{"formula": "Fr₄PuO₅", "sg": "I4", "xc": "r2SCAN+rVV10", "DOS effective mass m_d* of the conduction band [m₀]": 20, "electron effective density of states (Nc) at room temperature [per cm³]": 2.2e+21, "ΔE to next CB (same spin) [eV]": 0.10, "hole density-of-states effective mass [m₀]": 22, "VB effective density of states at room temperature [per cm³]": 2.5e+21, "spacing between the uppermost valence band and the next one of like spin [eV]": 0.75}
{"formula": "K₃MgPu₂O₉", "sg": "P-3m1", "xc": "DFT-r2SCAN", "atomic volume [Å3/atom]": 14}